First-principles data

NbW2O8 (P21/m) by r2SCAN+rVV10 => density 6.00 g/cm³, energy above competing phases 108 meV/atom, cohesive energy 6.62 eV/atom, states at Fermi level 0.15 per eV per atom
Tl2MgSe2 (R-3m, #166) by r2SCAN+rVV10 => magnetic moment 0.00 μB/atom